Relaxed structures from a DFT study of these cases:
- an N vacancy with added H near the interface of pseudomorphic Al0.25Ga0.75N on GaN(0001)
- an N vacancy near the interface of pseudomorphic Al0.25Ga0.75N on GaN(0001)

They can include metastable forms and reference structures, such as a clean host or a free molecule. Learned potentials proposed many of the starting structures, and made any amorphous part.

A periodic cell (Al20Ga140HN159, charge +1, net moment 1 μB), relaxed in r2SCAN:
320
Lattice="12.7344 0 0 0 11.0283 0 0 0 25.7721" pbc="T T T"
N 9.505 1.815 0.603
N 0.016 1.839 0.713
N 3.188 1.824 0.661
N 6.371 1.822 0.719
N 1.59 4.587 0.709
N 4.776 4.577 0.712
N 7.95 4.585 0.706
N 11.136 4.575 0.711
N 3.181 7.342 0.712
N 6.358 7.332 0.672
N 9.546 7.337 0.715
N 12.727 7.343 0.666
N 1.588 10.097 0.716
N 4.767 10.093 0.718
N 11.131 10.097 0.71
N 7.95 10.06 0.79
Ga 11.105 0.912 1.308
Ga 9.533 3.65 1.326
Ga 3.187 3.66 1.347
Ga 1.583 6.436 1.348
Ga 4.775 6.418 1.346
Ga 7.946 6.423 1.349
Ga 11.139 6.425 1.343
Ga 12.728 9.174 1.348
Ga 1.623 0.889 1.375
Ga 4.777 0.902 1.351
Ga 7.949 0.888 1.365
Ga 6.367 3.661 1.353
Ga 12.727 3.699 1.38
Ga 3.181 9.174 1.361
Ga 6.344 9.151 1.374
Ga 9.548 9.16 1.381
N 1.593 0.91 3.305
N 4.771 0.908 3.299
N 7.959 0.907 3.308
N 11.136 0.918 3.261
N 3.179 3.663 3.295
N 6.364 3.664 3.301
N 9.546 3.658 3.28
N 12.732 3.669 3.308
N 1.585 6.426 3.296
N 4.771 6.421 3.297
N 7.953 6.423 3.299
N 11.14 6.422 3.293
N 3.177 9.18 3.306
N 6.354 9.171 3.318
N 9.553 9.176 3.32
N 12.73 9.18 3.295
Ga 6.365 1.828 3.944
Ga 9.548 1.829 3.942
Ga 12.727 1.828 3.936
Ga 1.593 4.59 3.945
Ga 4.773 4.584 3.941
Ga 7.956 4.582 3.936
Ga 11.131 4.586 3.939
Ga 3.181 7.34 3.943
Ga 9.548 7.336 3.947
Ga 12.728 7.342 3.944
Ga 1.587 10.094 3.947
Ga 7.953 10.093 3.945
Ga 11.141 10.106 3.937
Ga 3.185 1.831 3.951
Ga 6.361 7.335 3.953
Ga 4.768 10.099 3.951
N 3.18 1.831 5.895
N 6.364 1.83 5.893
N 9.55 1.83 5.888
N 12.73 1.83 5.883
N 1.589 4.589 5.891
N 4.772 4.587 5.89
N 7.957 4.586 5.887
N 11.138 4.587 5.887
N 3.18 7.345 5.892
N 6.364 7.341 5.899
N 9.548 7.343 5.894
N 12.73 7.346 5.891
N 1.588 10.102 5.893
N 4.77 10.103 5.898
N 7.955 10.101 5.894
N 11.141 10.107 5.886
Ga 1.587 0.912 6.532
Ga 4.773 0.912 6.537
Ga 7.956 0.911 6.531
Ga 11.14 0.913 6.534
Ga 3.181 3.67 6.535
Ga 6.365 3.669 6.532
Ga 9.547 3.669 6.532
Ga 12.73 3.669 6.53
Ga 1.588 6.428 6.533
Ga 4.771 6.424 6.535
Ga 7.957 6.423 6.534
Ga 11.139 6.425 6.533
Ga 3.179 9.182 6.537
Ga 6.363 9.182 6.534
Ga 9.549 9.184 6.53
Ga 12.729 9.184 6.532
N 1.588 0.915 8.482
N 4.772 0.915 8.485
N 7.957 0.915 8.482
N 11.14 0.916 8.483
N 3.18 3.673 8.483
N 6.364 3.673 8.485
N 9.548 3.672 8.482
N 12.731 3.672 8.482
N 1.589 6.429 8.483
N 4.771 6.429 8.484
N 7.957 6.428 8.484
N 11.14 6.428 8.482
N 3.18 9.186 8.488
N 6.364 9.186 8.484
N 9.549 9.187 8.483
N 12.731 9.187 8.482
Ga 3.18 1.835 9.121
Ga 6.365 1.833 9.122
Ga 9.548 1.835 9.12
Ga 12.732 1.834 9.123
Ga 1.59 4.593 9.122
Ga 4.772 4.592 9.123
Ga 7.958 4.592 9.123
Ga 11.139 4.592 9.122
Ga 3.18 7.347 9.124
Ga 6.364 7.348 9.12
Ga 9.549 7.347 9.121
Ga 12.732 7.349 9.121
Ga 1.587 10.107 9.123
Ga 4.774 10.106 9.124
Ga 7.956 10.106 9.121
Ga 11.141 10.107 9.123
N 3.181 1.838 11.071
N 6.365 1.835 11.076
N 9.549 1.838 11.071
N 12.733 1.835 11.076
N 1.592 4.596 11.075
N 4.771 4.596 11.076
N 7.96 4.596 11.076
N 11.139 4.596 11.075
N 3.181 7.349 11.078
N 9.549 7.349 11.075
N 6.365 7.352 11.07
N 12.732 7.352 11.071
N 1.587 10.11 11.076
N 4.775 10.11 11.077
N 7.955 10.11 11.075
N 11.143 10.11 11.076
Ga 1.591 0.92 11.715
Ga 4.771 0.92 11.714
Ga 7.959 0.92 11.713
Ga 11.139 0.92 11.714
Ga 3.181 3.675 11.714
Ga 6.365 3.676 11.702
Ga 9.549 3.675 11.713
Ga 12.733 3.676 11.703
Ga 1.588 6.434 11.715
Ga 4.775 6.434 11.715
Ga 7.955 6.435 11.713
Ga 11.142 6.435 11.714
Ga 3.181 9.19 11.704
Ga 6.365 9.188 11.713
Ga 9.549 9.19 11.702
Ga 12.732 9.188 11.715
N -0.001 3.679 13.65
N 6.364 3.68 13.648
N 9.549 9.193 13.649
N 1.621 0.94 13.674
N 4.742 0.939 13.673
N 7.989 0.94 13.673
N 11.111 0.939 13.674
N 3.181 3.643 13.674
N 9.55 3.645 13.673
N 1.559 6.454 13.675
N 4.805 6.455 13.674
N 7.926 6.457 13.672
N 11.172 6.456 13.674
N 3.181 9.193 13.652
N 6.365 9.158 13.672
N 12.733 9.157 13.675
Ga 0 1.842 14.286
Al 3.182 1.842 14.275
Ga 6.365 1.843 14.283
Al 9.55 1.842 14.272
Ga 1.59 4.598 14.289
Ga 4.773 4.599 14.285
Ga 7.956 4.601 14.282
Ga 11.143 4.6 14.285
Ga 3.182 7.356 14.289
Al 6.365 7.357 14.276
Ga 9.549 7.356 14.288
Al 12.733 7.356 14.276
Ga 1.59 10.113 14.288
Ga 4.774 10.111 14.287
Ga 7.957 10.112 14.284
Ga 11.14 10.111 14.286
N 3.182 1.845 16.171
N 9.552 1.846 16.168
N 0.002 1.881 16.245
N 6.364 1.881 16.24
N 1.56 4.583 16.249
N 4.804 4.585 16.243
N 7.925 4.588 16.238
N 11.177 4.587 16.243
N -0.001 7.358 16.173
N 3.182 7.393 16.248
N 6.366 7.361 16.172
N 9.549 7.396 16.247
N 1.621 10.098 16.248
N 4.744 10.095 16.246
N 7.988 10.097 16.241
N 11.109 10.094 16.246
Ga 1.598 0.929 16.845
Ga 4.768 0.927 16.839
Ga 7.962 0.928 16.831
Ga 11.14 0.926 16.834
Al -0.001 3.683 16.842
Ga 3.184 3.676 16.844
Al 6.366 3.686 16.833
Ga 9.55 3.685 16.83
Ga 1.585 6.443 16.847
Ga 4.781 6.444 16.846
Ga 7.951 6.445 16.845
Ga 11.146 6.445 16.846
Al 3.182 9.196 16.842
Ga 6.368 9.191 16.848
Al 9.545 9.198 16.844
Ga 12.733 9.189 16.845
N 0 3.683 18.742
N 6.367 3.689 18.726
N 3.181 9.197 18.737
N 9.539 9.204 18.742
N 1.626 0.946 18.812
N 4.741 0.942 18.798
N 11.117 0.941 18.795
N 7.992 0.953 18.788
N 3.187 3.647 18.807
N 9.551 3.663 18.785
N 1.557 6.46 18.81
N 4.81 6.462 18.808
N 7.924 6.464 18.806
N 11.172 6.465 18.809
N 6.371 9.167 18.812
N 12.732 9.159 18.808
Al 3.189 1.847 19.399
Ga 0.001 1.851 19.398
Ga 6.366 1.856 19.38
Al 9.554 1.86 19.351
Ga 1.591 4.6 19.402
Ga 4.786 4.601 19.405
Ga 7.951 4.604 19.397
Ga 11.146 4.605 19.402
Ga 3.185 7.365 19.404
Al 6.367 7.365 19.407
Ga 9.545 7.371 19.409
Al 12.732 7.36 19.406
Ga 1.596 10.11 19.402
Ga 4.769 10.112 19.402
Ga 7.96 10.135 19.417
Ga 11.131 10.107 19.397
N 9.587 1.886 21.221
N 3.192 1.844 21.295
N 6.355 1.893 21.335
N 6.368 7.369 21.3
N 12.73 7.363 21.301
N 0.003 1.876 21.386
N 1.565 4.582 21.37
N 4.815 4.584 21.372
N 7.924 4.585 21.361
N 11.182 4.593 21.373
N 3.185 7.395 21.368
N 9.541 7.409 21.375
N 1.62 10.095 21.372
N 4.738 10.092 21.365
N 11.095 10.093 21.366
N 7.982 10.151 21.399
Ga 1.613 0.924 21.942
Ga 4.784 0.921 21.944
Ga 11.116 0.931 21.887
Ga 9.551 3.687 21.948
Ga 7.992 1.027 21.971
Al 0.005 3.687 21.952
Ga 3.193 3.675 21.961
Al 6.372 3.674 21.968
Ga 1.585 6.449 21.956
Ga 4.785 6.444 21.968
Ga 7.946 6.444 21.965
Ga 11.141 6.453 21.969
Al 3.183 9.192 21.968
Ga 6.368 9.201 21.975
Al 9.522 9.211 21.981
Ga 12.724 9.193 21.963
N 10.804 0.824 23.844
N 1.718 0.923 23.915
N 4.801 0.911 23.909
N 3.191 3.626 23.929
N 6.382 3.619 23.87
N 9.538 3.624 23.914
N 0.022 3.704 23.862
N 4.808 6.431 23.929
N 7.909 6.439 23.925
N 11.164 6.449 23.932
N 1.556 6.479 23.92
N 6.345 9.123 23.933
N 3.175 9.187 23.866
N 9.482 9.19 23.881
N 12.711 9.163 23.93
H 11.38 1.473 24.378
Ga 6.45 1.739 24.527
Al 3.292 1.831 24.539
Al 9.29 1.828 24.465
Ga 4.8 4.569 24.536
Ga 7.941 4.591 24.527
Ga 11.126 4.585 24.541
Ga 1.637 4.659 24.533
Al 6.358 7.332 24.548
Ga 9.521 7.343 24.537
Ga 3.194 7.357 24.534
Al 12.721 7.353 24.542
Ga 11.082 10.032 24.549
Ga 1.591 10.085 24.544
Ga 4.769 10.085 24.538
Ga 7.886 10.113 24.617
Ga 0.444 2.061 24.663

A periodic cell (Al20Ga140HN159, charge +2), relaxed in HSE06:
320
Lattice="12.7344 0 0 0 11.0283 0 0 0 25.7721" pbc="T T T"
N 3.187 1.835 0.659
N 6.37 1.839 0.709
N 9.548 1.838 0.667
N 12.731 1.839 0.704
N 1.59 4.591 0.705
N 4.78 4.591 0.704
N 7.957 4.596 0.711
N 11.141 4.592 0.704
N -0.001 7.351 0.662
N 3.183 7.353 0.705
N 6.367 7.356 0.66
N 9.55 7.358 0.705
N 1.593 10.107 0.706
N 4.772 10.107 0.711
N 7.96 10.112 0.709
N 11.141 10.108 0.711
Ga 1.595 0.918 1.345
Ga 3.18 3.67 1.345
Ga 1.586 6.433 1.342
Ga 4.774 6.437 1.346
Ga 7.953 6.442 1.349
Ga 11.152 6.437 1.346
Ga 0.006 9.179 1.346
Ga 4.752 0.909 1.362
Ga 7.967 0.924 1.353
Ga 11.153 0.912 1.36
Ga 0.002 3.677 1.357
Ga 6.368 3.697 1.375
Ga 9.551 3.689 1.361
Ga 3.175 9.184 1.359
Ga 6.347 9.176 1.363
Ga 9.571 9.183 1.375
N 1.593 0.92 3.291
N 4.774 0.92 3.296
N 7.959 0.919 3.286
N 11.139 0.92 3.296
N 3.184 3.673 3.29
N 6.367 3.675 3.304
N 9.549 3.673 3.296
N 12.733 3.675 3.299
N 1.589 6.433 3.29
N 4.778 6.433 3.291
N 7.956 6.434 3.293
N 11.142 6.434 3.292
N 3.183 9.19 3.3
N 6.367 9.188 3.297
N 9.549 9.191 3.304
N 12.733 9.188 3.292
Ga 0.002 1.839 3.944
Ga 3.18 1.84 3.947
Ga 6.366 1.837 3.948
Ga 9.551 1.838 3.95
Ga 1.592 4.596 3.94
Ga 4.77 4.596 3.944
Ga 7.96 4.598 3.948
Ga 11.144 4.596 3.944
Ga 3.181 7.35 3.941
Ga 6.366 7.349 3.949
Ga 9.551 7.348 3.946
Ga 0.001 7.351 3.944
Ga 1.59 10.109 3.942
Ga 4.772 10.107 3.948
Ga 7.957 10.109 3.948
Ga 11.146 10.108 3.948
N -0.001 1.837 5.889
N 3.183 1.837 5.891
N 6.367 1.837 5.89
N 9.549 1.837 5.891
N 1.591 4.594 5.887
N 4.775 4.595 5.89
N 7.959 4.595 5.892
N 11.141 4.595 5.89
N -0.001 7.351 5.89
N 3.183 7.351 5.888
N 6.367 7.352 5.892
N 9.55 7.352 5.891
N 1.591 10.109 5.889
N 4.775 10.109 5.891
N 7.958 10.11 5.891
N 11.142 10.109 5.891
Ga 1.591 0.918 6.534
Ga 4.774 0.918 6.536
Ga 7.958 0.918 6.538
Ga 11.143 0.918 6.535
Ga 0 3.676 6.534
Ga 3.182 3.676 6.534
Ga 6.366 3.676 6.536
Ga 9.55 3.676 6.535
Ga 1.591 6.432 6.532
Ga 4.773 6.433 6.534
Ga 7.959 6.433 6.537
Ga 11.142 6.433 6.534
Ga 0 9.189 6.534
Ga 3.182 9.189 6.534
Ga 6.366 9.19 6.536
Ga 9.55 9.19 6.536
N 1.591 0.918 8.483
N 4.775 0.918 8.484
N 7.958 0.918 8.486
N 11.141 0.918 8.484
N 3.183 3.676 8.483
N 6.366 3.675 8.487
N 9.55 3.675 8.484
N 12.733 3.675 8.485
N 1.591 6.432 8.482
N 4.774 6.432 8.483
N 7.958 6.432 8.485
N 11.141 6.432 8.483
N 3.183 9.19 8.485
N 6.367 9.19 8.485
N 9.549 9.19 8.487
N 12.733 9.19 8.483
Ga -0.001 1.836 9.123
Ga 3.183 1.838 9.12
Ga 6.366 1.836 9.125
Ga 9.55 1.837 9.123
Ga 1.592 4.595 9.121
Ga 4.773 4.595 9.123
Ga 7.959 4.595 9.124
Ga 11.141 4.595 9.123
Ga -0.001 7.351 9.119
Ga 3.182 7.35 9.122
Ga 6.366 7.352 9.121
Ga 9.55 7.35 9.124
Ga 1.59 10.109 9.122
Ga 4.775 10.109 9.124
Ga 7.957 10.109 9.125
Ga 11.143 10.109 9.124
N 3.183 1.837 11.073
N 6.367 1.834 11.081
N 9.549 1.837 11.075
N 12.733 1.834 11.078
N 1.593 4.596 11.076
N 4.772 4.595 11.078
N 7.96 4.595 11.08
N 11.139 4.596 11.078
N 3.183 7.349 11.077
N 9.55 7.349 11.079
N -0.001 7.351 11.071
N 6.366 7.352 11.074
N 1.588 10.11 11.077
N 4.777 10.11 11.079
N 7.956 10.111 11.081
N 11.143 10.11 11.079
Ga 1.593 0.919 11.711
Ga 4.772 0.92 11.714
Ga 7.96 0.92 11.716
Ga 11.139 0.92 11.714
Ga -0.001 3.676 11.7
Ga 3.182 3.673 11.711
Ga 6.366 3.675 11.703
Ga 9.55 3.673 11.714
Ga 1.589 6.433 11.711
Ga 4.776 6.434 11.712
Ga 7.956 6.434 11.712
Ga 11.144 6.434 11.711
Ga -0.001 9.187 11.711
Ga 3.182 9.189 11.7
Ga 6.366 9.187 11.714
Ga 9.55 9.19 11.703
N 1.621 0.935 13.674
N 4.745 0.936 13.679
N 7.988 0.936 13.682
N 11.111 0.936 13.679
N 3.182 3.641 13.674
N 9.55 3.64 13.679
N -0.001 3.676 13.65
N 6.365 3.674 13.656
N 1.56 6.449 13.674
N 4.804 6.45 13.675
N 7.928 6.449 13.675
N 11.172 6.45 13.675
N -0.001 9.155 13.674
N 3.182 9.189 13.651
N 6.367 9.155 13.679
N 9.548 9.19 13.655
Ga 0 1.84 14.281
Al 3.181 1.838 14.269
Ga 6.366 1.839 14.286
Al 9.55 1.837 14.274
Ga 1.589 4.594 14.282
Ga 4.773 4.594 14.282
Ga 7.957 4.594 14.282
Ga 11.145 4.594 14.282
Al 6.365 7.35 14.269
Al -0.001 7.351 14.269
Ga 3.182 7.353 14.282
Ga 9.55 7.351 14.282
Ga 1.592 10.108 14.282
Ga 4.771 10.107 14.28
Ga 7.959 10.108 14.286
Ga 11.142 10.107 14.281
N 3.18 1.838 16.169
N 9.548 1.837 16.182
N 0 1.873 16.245
N 1.56 4.577 16.245
N 4.802 4.577 16.245
N 7.928 4.579 16.247
N 11.173 4.577 16.245
N 6.365 7.349 16.17
N -0.001 7.351 16.17
N 3.182 7.386 16.245
N 9.55 7.384 16.245
N 1.62 10.091 16.245
N 4.741 10.089 16.245
N 11.113 10.09 16.246
N 6.367 1.871 16.259
N 7.987 10.092 16.259
Ga 1.597 0.921 16.836
Ga 4.759 0.919 16.828
Ga 7.965 0.923 16.838
Ga 11.142 0.919 16.83
Al 0 3.676 16.834
Ga 3.18 3.668 16.836
Al 6.364 3.683 16.828
Ga 9.552 3.675 16.831
Ga 1.583 6.435 16.837
Ga 4.777 6.436 16.836
Ga 7.951 6.438 16.835
Ga 11.151 6.437 16.836
Ga 0.001 9.18 16.836
Al 3.179 9.187 16.833
Ga 6.358 9.176 16.828
Al 9.556 9.185 16.828
N -0.001 3.675 18.735
N 6.363 3.686 18.732
N 3.18 9.188 18.733
N 9.557 9.182 18.732
N 1.622 0.935 18.803
N 4.731 0.933 18.8
N 7.99 0.937 18.847
N 11.117 0.934 18.8
N 3.181 3.637 18.804
N 9.552 3.647 18.801
N 1.558 6.45 18.802
N 4.803 6.451 18.803
N 7.925 6.452 18.805
N 11.176 6.451 18.803
N 6.357 9.145 18.801
N -0.001 9.151 18.802
Ga 6.331 1.863 19.346
Ga 7.963 10.066 19.346
Ga 0.006 1.847 19.393
Al 3.173 1.839 19.394
Al 9.58 1.854 19.36
Ga 1.584 4.593 19.396
Ga 4.771 4.596 19.394
Ga 7.953 4.596 19.391
Ga 11.156 4.596 19.393
Al 6.362 7.343 19.394
Ga 9.554 7.35 19.394
Al 0.002 7.351 19.396
Ga 3.178 7.358 19.395
Ga 1.596 10.104 19.395
Ga 4.759 10.1 19.39
Ga 11.143 10.102 19.391
N 3.182 1.837 21.294
N 9.565 1.847 21.291
N -0.001 7.352 21.292
N 6.366 7.351 21.294
N 6.353 1.879 21.363
N 12.731 1.874 21.363
N 1.558 4.574 21.363
N 4.807 4.573 21.364
N 7.926 4.575 21.364
N 11.173 4.575 21.363
N 3.182 7.388 21.361
N 9.549 7.39 21.365
N 1.622 10.089 21.362
N 4.741 10.089 21.362
N 7.987 10.076 21.363
N 11.108 10.09 21.363
Ga 7.957 0.918 21.582
Ga 4.748 0.912 21.948
Ga 6.347 9.171 21.948
Ga 1.596 0.918 21.954
Ga 11.152 0.912 21.953
Al 0.001 3.676 21.961
Ga 3.178 3.668 21.958
Al 6.366 3.689 21.953
Ga 9.551 3.687 21.954
Ga 1.583 6.435 21.96
Ga 4.774 6.436 21.953
Ga 7.951 6.44 21.957
Ga 11.154 6.438 21.953
Ga 0.004 9.177 21.959
Al 3.176 9.185 21.961
Al 9.563 9.184 21.953
N 1.623 0.931 23.916
N 4.74 0.93 23.916
N 11.102 0.932 23.917
N 3.184 3.632 23.921
N 9.543 3.637 23.917
N 6.376 3.675 23.856
N 12.732 3.673 23.859
N 1.556 6.452 23.92
N 4.805 6.454 23.915
N 7.923 6.453 23.922
N 11.178 6.455 23.916
N 3.185 9.191 23.859
N 6.36 9.153 23.916
N 9.554 9.199 23.856
N 12.73 9.151 23.92
H 8.025 0.957 24.053
Ga 0.021 1.847 24.532
Al 3.155 1.84 24.54
Ga 1.586 4.596 24.53
Ga 4.753 4.614 24.532
Ga 7.958 4.603 24.544
Ga 11.167 4.609 24.532
Al 6.354 7.327 24.541
Ga 9.563 7.329 24.534
Al 0.005 7.353 24.539
Ga 3.174 7.357 24.53
Ga 1.594 10.101 24.531
Ga 4.754 10.097 24.545
Ga 11.154 10.102 24.543
Al 9.701 1.925 24.602
Ga 6.182 1.95 24.604
Ga 7.964 9.895 24.604

A periodic cell (Al20Ga140HN159, charge +1, net moment 1 μB), relaxed in HSE06:
320
Lattice="12.7344 0 0 0 11.0283 0 0 0 25.7721" pbc="T T T"
N 9.526 1.825 0.611
N 3.17 1.828 0.667
N 6.342 1.833 0.749
N 12.721 1.837 0.703
N 1.584 4.587 0.707
N 4.77 4.58 0.709
N 7.948 4.586 0.708
N 11.137 4.589 0.702
N 3.175 7.343 0.708
N 6.355 7.339 0.668
N 9.54 7.349 0.707
N 12.725 7.348 0.663
N 1.581 10.102 0.707
N 4.758 10.096 0.715
N 11.127 10.103 0.707
N 7.943 10.084 0.751
Ga 1.581 0.913 1.341
Ga 7.948 0.909 1.337
Ga 11.13 0.911 1.332
Ga 3.173 3.661 1.342
Ga 9.541 3.671 1.333
Ga 12.728 3.673 1.35
Ga 1.577 6.428 1.338
Ga 4.765 6.423 1.342
Ga 7.945 6.431 1.342
Ga 11.14 6.432 1.338
Ga 12.725 9.178 1.338
Ga 4.737 0.9 1.365
Ga 6.358 3.682 1.367
Ga 3.164 9.177 1.354
Ga 6.333 9.161 1.366
Ga 9.552 9.175 1.366
N 1.582 0.913 3.292
N 4.76 0.91 3.306
N 7.955 0.914 3.285
N 11.127 0.917 3.28
N 3.175 3.666 3.293
N 6.36 3.671 3.307
N 9.543 3.663 3.281
N 12.726 3.67 3.296
N 1.58 6.428 3.29
N 4.768 6.425 3.293
N 7.949 6.427 3.292
N 11.135 6.428 3.289
N 3.172 9.182 3.301
N 6.353 9.178 3.306
N 9.544 9.183 3.306
N 12.723 9.183 3.29
Ga 3.17 1.833 3.944
Ga 6.359 1.83 3.936
Ga 9.542 1.832 3.939
Ga 12.724 1.833 3.932
Ga 1.584 4.59 3.934
Ga 4.764 4.589 3.94
Ga 7.955 4.589 3.937
Ga 11.135 4.589 3.931
Ga 3.174 7.343 3.936
Ga 6.358 7.339 3.945
Ga 9.543 7.343 3.939
Ga 12.726 7.346 3.936
Ga 1.58 10.103 3.936
Ga 4.761 10.099 3.947
Ga 7.949 10.103 3.936
Ga 11.136 10.105 3.935
N 3.176 1.833 5.892
N 6.362 1.831 5.887
N 9.544 1.833 5.886
N 12.727 1.833 5.883
N 1.586 4.59 5.886
N 4.769 4.59 5.89
N 7.955 4.59 5.886
N 11.135 4.59 5.883
N 3.177 7.346 5.888
N 6.361 7.345 5.893
N 9.545 7.346 5.888
N 12.728 7.348 5.887
N 1.585 10.104 5.887
N 4.768 10.103 5.894
N 7.952 10.105 5.886
N 11.137 10.107 5.886
Ga 1.583 0.914 6.527
Ga 4.769 0.914 6.529
Ga 7.953 0.914 6.529
Ga 11.137 0.915 6.528
Ga 3.176 3.672 6.529
Ga 6.362 3.671 6.527
Ga 9.546 3.672 6.528
Ga 12.728 3.671 6.525
Ga 1.585 6.428 6.526
Ga 4.768 6.428 6.53
Ga 7.954 6.427 6.53
Ga 11.137 6.428 6.526
Ga 3.175 9.184 6.53
Ga 6.362 9.185 6.529
Ga 9.545 9.186 6.526
Ga 12.728 9.186 6.527
N 1.587 0.916 8.479
N 4.772 0.916 8.481
N 7.956 0.916 8.48
N 11.139 0.916 8.479
N 3.18 3.673 8.48
N 6.364 3.673 8.482
N 9.548 3.673 8.479
N 12.731 3.673 8.48
N 1.588 6.43 8.479
N 4.771 6.43 8.481
N 7.956 6.429 8.481
N 11.139 6.429 8.478
N 3.179 9.187 8.484
N 6.364 9.187 8.481
N 9.547 9.187 8.481
N 12.73 9.187 8.479
Ga 3.18 1.835 9.115
Ga 6.364 1.834 9.119
Ga 9.548 1.835 9.116
Ga 12.731 1.834 9.117
Ga 1.589 4.593 9.117
Ga 4.771 4.592 9.118
Ga 7.957 4.592 9.119
Ga 11.139 4.593 9.117
Ga 3.18 7.347 9.119
Ga 6.364 7.349 9.116
Ga 9.548 7.348 9.117
Ga 12.731 7.349 9.114
Ga 1.587 10.107 9.118
Ga 4.773 10.107 9.118
Ga 7.955 10.107 9.119
Ga 11.14 10.107 9.117
N 0 1.834 11.073
N 3.184 1.837 11.068
N 6.367 1.834 11.075
N 9.55 1.837 11.069
N 1.594 4.595 11.072
N 4.773 4.595 11.074
N 7.961 4.595 11.074
N 11.14 4.595 11.073
N 3.183 7.348 11.074
N 9.55 7.349 11.073
N 0 7.351 11.067
N 6.367 7.351 11.069
N 1.589 10.109 11.073
N 4.777 10.109 11.074
N 7.956 10.11 11.074
N 11.144 10.109 11.073
Ga 1.594 0.919 11.709
Ga 4.773 0.919 11.71
Ga 7.961 0.919 11.711
Ga 11.141 0.919 11.71
Ga 0 3.675 11.697
Ga 3.184 3.673 11.71
Ga 6.367 3.675 11.699
Ga 9.551 3.673 11.71
Ga 1.59 6.433 11.71
Ga 4.777 6.433 11.711
Ga 7.957 6.434 11.71
Ga 11.145 6.434 11.709
Ga 0 9.187 11.709
Ga 3.183 9.189 11.699
Ga 6.367 9.187 11.711
Ga 9.55 9.189 11.698
N 0.004 3.678 13.645
N 6.369 3.676 13.649
N 3.186 9.19 13.648
N 9.552 9.191 13.648
N 1.626 0.937 13.67
N 4.749 0.936 13.673
N 7.992 0.937 13.674
N 11.116 0.937 13.672
N 3.187 3.642 13.671
N 9.553 3.643 13.672
N 1.564 6.451 13.671
N 4.808 6.451 13.673
N 7.931 6.452 13.671
N 11.175 6.453 13.67
N 0.003 9.156 13.67
N 6.369 9.156 13.674
Ga 0.005 1.841 14.279
Al 3.187 1.839 14.27
Ga 6.37 1.841 14.284
Al 9.555 1.839 14.27
Ga 1.594 4.595 14.283
Ga 4.779 4.595 14.284
Ga 7.959 4.596 14.281
Ga 11.149 4.597 14.28
Al 0.003 7.353 14.27
Ga 3.186 7.354 14.284
Al 6.369 7.353 14.272
Ga 9.553 7.354 14.283
Ga 1.596 10.109 14.283
Ga 4.776 10.108 14.284
Ga 7.963 10.109 14.284
Ga 11.144 10.107 14.28
N 3.191 1.84 16.168
N 9.558 1.842 16.17
N 0.01 1.877 16.238
N 6.373 1.875 16.247
N 1.569 4.58 16.242
N 4.811 4.579 16.244
N 7.931 4.582 16.241
N 11.182 4.584 16.239
N 0.006 7.355 16.167
N 3.189 7.388 16.244
N 6.371 7.354 16.171
N 9.554 7.39 16.244
N 1.627 10.093 16.242
N 4.75 10.093 16.246
N 7.993 10.094 16.247
N 11.117 10.091 16.24
Ga 1.607 0.924 16.838
Ga 4.773 0.924 16.839
Ga 7.973 0.926 16.836
Ga 11.15 0.922 16.826
Al 0.007 3.68 16.833
Ga 3.189 3.67 16.841
Al 6.372 3.68 16.836
Ga 9.558 3.68 16.827
Ga 1.59 6.439 16.84
Ga 4.786 6.438 16.843
Ga 7.957 6.441 16.842
Ga 11.155 6.443 16.839
Ga 0.006 9.184 16.839
Al 3.187 9.191 16.838
Ga 6.37 9.183 16.84
Al 9.556 9.192 16.836
N 0.009 3.682 18.729
N 6.375 3.678 18.736
N 3.188 9.19 18.734
N 9.555 9.195 18.736
N 1.637 0.939 18.799
N 4.753 0.938 18.805
N 8.006 0.945 18.81
N 11.133 0.936 18.785
N 3.193 3.641 18.804
N 9.562 3.659 18.785
N 1.564 6.455 18.802
N 4.814 6.451 18.806
N 7.932 6.456 18.806
N 11.18 6.463 18.802
N 0.005 9.157 18.802
N 6.373 9.155 18.808
Al 9.588 1.859 19.346
Al 3.192 1.841 19.398
Ga 0.017 1.852 19.39
Ga 6.37 1.85 19.384
Ga 1.594 4.595 19.399
Ga 4.789 4.592 19.406
Ga 7.96 4.596 19.398
Ga 11.163 4.604 19.392
Al 0.007 7.358 19.399
Ga 3.188 7.359 19.402
Al 6.371 7.352 19.402
Ga 9.555 7.364 19.405
Ga 1.603 10.108 19.399
Ga 4.77 10.104 19.4
Ga 7.97 10.104 19.385
Ga 11.143 10.109 19.396
N 9.618 1.878 21.23
N 3.199 1.837 21.291
N 0.005 7.36 21.293
N 6.371 7.354 21.296
N 0.022 1.884 21.354
N 6.389 1.863 21.377
N 1.572 4.579 21.362
N 4.824 4.565 21.373
N 7.932 4.574 21.367
N 11.192 4.597 21.356
N 3.189 7.384 21.364
N 9.546 7.406 21.373
N 1.626 10.091 21.362
N 4.741 10.086 21.364
N 7.989 10.114 21.38
N 11.107 10.097 21.365
Ga 8.038 0.965 21.787
Ga 11.167 0.93 21.938
Ga 9.573 3.695 21.94
Ga 1.611 0.923 21.957
Ga 4.769 0.911 21.959
Al 0.012 3.685 21.959
Ga 3.189 3.665 21.964
Al 6.381 3.665 21.976
Ga 1.586 6.438 21.963
Ga 4.785 6.429 21.963
Ga 7.952 6.439 21.966
Ga 11.154 6.455 21.959
Ga 0.001 9.186 21.963
Al 3.179 9.183 21.966
Ga 6.356 9.18 21.961
Al 9.546 9.206 21.975
H 8.428 1.213 23.5
N 1.619 0.928 23.917
N 4.688 0.908 23.916
N 11.14 0.939 23.902
N 3.179 3.622 23.924
N 6.388 3.6 23.878
N 0 3.682 23.857
N 9.573 3.676 23.904
N 4.799 6.415 23.924
N 7.913 6.438 23.927
N 1.546 6.45 23.922
N 11.165 6.482 23.919
N 6.312 9.101 23.918
N 3.162 9.171 23.861
N 9.492 9.239 23.878
N 12.712 9.155 23.922
Al 3.151 1.831 24.542
Ga 0.025 1.851 24.526
Al 9.707 1.934 24.521
Ga 1.589 4.595 24.528
Ga 4.774 4.563 24.533
Ga 7.954 4.578 24.535
Ga 11.169 4.631 24.526
Ga 3.174 7.339 24.529
Al 6.343 7.308 24.544
Ga 9.532 7.362 24.531
Al 12.73 7.361 24.538
Ga 1.58 10.098 24.528
Ga 4.735 10.08 24.538
Ga 11.122 10.11 24.533
Ga 6.244 1.794 24.606
Ga 7.856 10.015 24.606
